First-principles data

According to r2SCAN meta-GGA, interstitial O near the Al$_{2}$O$_{3}$–GaAs(001) interface (Ga-terminated GaAs) (8.1 Å into the GaAs from interface 2, the lower cation-terminated (001) face of GaAs against Al2O3, bonded to 1 As + 1 Ga at charge 0, bonded to 4 Ga at charge -2) (remark: one site in one model; shallow levels aren't counted) has a sole stable charge state within the GaAs band gap of 0.00 e.